Calculated properties

crystal	space group	theory	E$_{inv}$ (HSE06, negative for inverted bands) [eV]
orthorhombic Hg$_{2}$PoTe	Cmmm	HSE06 with spin-orbit coupling	-0.45
hexagonal Sr$_{2}$Pb	P$\bar{6}$2m	HSE06 with spin-orbit coupling	-0.40